{"formula": "a-InGaZnO4 at a low density of 4.75 g/cm³", "case": "O atom (neighbours Zn at 1.96 Å (which has 4 O), In at 2.11 Å (5 O), In at 2.13 Å (5 O), Zn at 2.32 Å (4 O)), defect-free, quenched sample 3, 1 eV broadening, energy scale calibrated to ZnO's measured peak", "xc": "r2SCAN with half a core hole", "remark": "not checked against measurements; a learned potential made the glass", "O K-edge XAS peak cross-section (1st of 2 peaks) [Mb]": 1.20, "O K-edge absorption cross section at the 2nd of 2 peaks [Mb]": 0.79}